Computed values

* MoReS3Te (P3m1): vdW-DF-cx density of states within about 0.2 eV of the Fermi level 0.476 states/eV per atom